Task: estimate the r2SCAN result for sodium on the hafnium site (NaHf) in Hf₂Ti₂Al₃ (Cmmm) (substitution level 1/8).
Answer: lattice parameter a 5.266 Å, b-axis length 9.117 Å, cell length c 5.155 Å, average of the 15 shortest interatomic distances from the doping site 3.156 Å and per-atom volume change ΔV/V0 0.624 %